Calculated properties

| crystal | case | functional | remark | result |
|---|---|---|---|---|
| Sb diffusion along the [12̄10] symmetric tilt boundary with a (101̄1) boundary plane in hcp Ru | - | DFT-r2SCAN | this method missed its lab check | Sb_Ru–V_Ru pair migration barrier along [12̄10] 2.15 eV; Sb_Ru–V_Ru pair migration barrier along [101̄2̄] 2.82 eV |
| β-Si3N4(0001) with 6.0 F and 6.0 NH per nm² | etch step (*N)SiF3 + H(g) → *N• + SiHF3(g) (H• breaking the last Si-N back bond, from the Si side; once the site has reacted with 2 HF), 1.50 nm² cell | rev-vdW-DF2//r2SCAN+rVV10 | r2SCAN+rVV10 missed its lab check on barriers; a lower path may exist; semilocal DFT tends to lower or remove radicals' barriers | E(TS) − E(adsorbed reactants) 0.52 eV; ΔE‡ measured from the separated reactants 0.45 eV; reverse barrier height measured from the adsorbed product state 0.38 eV; overall activation energy (maximum energy rise from any state to any later state, desorption included) 0.52 eV |
| near-interfacial O_i defect in an a-HfO₂/a-In₂O₃ stack | 2.4 Å into the amorphous HfO2 from interface 1, bonded to 1 Hf + 2 O at charge +2, bonded to 2 Hf + 2 In at charge -2 | DFT-HSE06 | one site in one model; the defect moves or rebonds away from this site | spin-only total magnetic moment of the supercell, charge state +1 1 μB; distance from the O atom to its nearest bonded neighbor, Hf, in the +1 charge state 2.020 Å; IAO charge of the O atom, charge state +1 -0.78 e; largest Hirshfeld atomic magnetic moment, on O, in charge state +1 0.49 μB |
| perovskite (BaTiO₃)_8 cell with Zn occupying 1 and Ta occupying 2 of the Ti positions | lowest arrangement found, stress-free, space group Cm, pseudocubic axes a ≤ b ≤ c, single domain at 0 K and fixed strain | r2SCAN+rVV10 with PBEsol's Born charges and ε∞ | this method missed its lab check; the cell is polar, so this may be a frozen ferroelectric's response | secant permittivity along a between ±1 MV/cm 67.9; induced polarization P_ind (1 MV/cm, E ∥ a, stiffer sense) 5.48 μC cm⁻²; capacitive energy density at an a-axis electric field of 1 MV/cm with the stiffer polarity 2.60 J/cm³; polarization change ΔP along a under 1 MV/cm applied in the dielectrically softer sense 6.37 μC cm⁻²; energy storage density (ESD) at 1 MV/cm in the softer of the ±a directions 3.13 J/cm³ |
| the gas-phase dissociation HfCl3(hmds) → HfCl2(hmds) + Cl | hmds: bis(trimethylsilyl)amido | B2GP-PLYP-D3(BJ)//ωB97X-D3(BJ) | not checked against measurements | energy required to break the bond at T = 0 K 5.31 eV |
| amorphous Al₂O₃ film on amorphous InGa₃Zn₂O₈ | O atom (bonded to 1 Ga at 1.82 Å, 1 Zn at 1.98 Å and 1 In at 2.08 Å; 1.6 Å from the defect's centre; 3.0 Å into the amorphous InGa3Zn2O8 from the interface) at interstitial H (charge +1; 1.6 Å into the amorphous InGa3Zn2O8 from the interface) in a stack | HSE06 ΔSCF | atoms' shifts narrowly missed their lab check; one small model of the interface | O 1s core-electron binding energy shift (ΔCEBE), zeroed at the interior average of the amorphous InGa₃Zn₂O₈ film without the defect 0.39 eV |
| Hf on Si's site near the interface of monoclinic HfO2(001) on amorphous SiO2 | 6.3 Å into the amorphous SiO2 from interface 2, at a site bonded to 4 O | DFT-r2SCAN | one site in one model; shallow levels aren't counted | stable charge across the gap of monoclinic HfO2 0.00 e |
| (101) face of α-cristobalite (SiO₂) bearing 4.9 single silanols (≡Si–OH) per square nanometre | reaction O-Sn(OMe)3* + H2O → O-Sn(OH)(OMe)2* + MeOH (co-reactant's ligand exchange; following O-H* + Sn(OMe)4 → O-Sn(OMe)3* + MeOH; the grafted Sn is bonded to one O and one OH of the surface), 1.63 nm² cell | HSE06-D3(BJ)//r2SCAN+rVV10 | not checked against measurements | E_ads before reaction (negative = bound) -0.87 eV; net energy change from isolated reactants to isolated products 0.09 eV; energy of reaction ΔE_r at the most favourable site studied (reactants and products both separated) -0.02 eV; reaction energy from isolated reactants to adsorbed products (before desorption) -0.79 eV; energy cost of releasing the product molecule from the surface into the gas phase 0.88 eV |